Computed values

Q: What does PBEsol give for Ba2Y2Bi2S(100) surface (space group I4/mmm) (thickness t = 12.9 Å)?
A: The N(E) within ~0.2 eV of E_F is 0.989 states/eV per atom.